DFT results

Al₆NAs₅ [R3, #146]; PBEsol; transverse wave speed c_T in a polycrystalline solid: 3.343 km/s; Θ_D (elastic): 408.0 K
NbSi [Cmmm, #65]; PBEsol; transverse wave speed c_T in a polycrystalline solid: 3.470 km/s; Θ_D (elastic): 464.1 K
Pd₂Co₃ [P4/mmm, #123]; r²SCAN; transverse wave speed c_T in a polycrystalline solid: 2.326 km/s; Θ_D (elastic): 335.0 K
ordered In₀.₅Al₀.₅P₀.₅As₀.₅ [P3m1, #156]; PBEsol; transverse wave speed c_T in a polycrystalline solid: 2.831 km/s; Θ_D (elastic): 325.4 K
molybdenum mononitride [Pnma, #62]; PBEsol; transverse wave speed c_T in a polycrystalline solid: 4.974 km/s; Θ_D (elastic): 766.3 K
Si3Ge2Sn [I-4m2]; r²SCAN; transverse wave speed c_T in a polycrystalline solid: 3.567 km/s; Θ_D (elastic): 412.6 K
PdNb₂ [Fmmm, #69]; PBEsol; transverse wave speed c_T in a polycrystalline solid: 2.635 km/s; Θ_D (elastic): 347.1 K
CuPt₄Ni₃ [P4/mmm, #123]; PBEsol; transverse wave speed c_T in a polycrystalline solid: 2.425 km/s; Θ_D (elastic): 344.6 K